First-principles data

Calculations on the Si_{Zr}-H_{i} associate in monoclinic ZrO2 (charge -1, C1 symmetry, local vibrational mode: the 3rd highest of 6) with RPBE at r2SCAN's lattice (remark: its lab check passed, but had no case like this) yield a harmonic wavenumber of 918 1/cm. Calculations on the gas-phase reaction SiH2Cl2 → SiH2Cl + Cl with r2SCAN-D4//PBE0-D3(BJ) (remark: not checked against measurements) yield a ΔHr(T = 298 K) of 450.1 kJ/mol. With HSE06 on r2SCAN geometries, we obtain for an O atom (bonded to 3 In and 1 Zn at 1.98 to 2.19 Å) in amorphous InGaZnO4 (defect-free, quenched sample 7) (remark: such values missed their lab check; a learned potential made the glass) a ¹⁷O QCC (C_Q) of -3.13 MHz. Calculations on an F atom (in ClF2; bonded to Cl; F-Cl 1.64 Å) of reacted ClF3 (split into ClF2HO (with OH from the slab, with no bond to the surface) and F (on Si)) on SiO2(101) (α-cristobalite, single SiOH: 4.9 nm⁻²) (coverage 0.61 per nm²) with r2SCAN ΔSCF on r2SCAN+rVV10 geometries (remark: not checked against measurements; other products may be lower) yield an initial-state part of the F 1s shift (relative to F bonded to Cl in gaseous ClF3, the mean over its unlike such atoms) of 0.18 eV.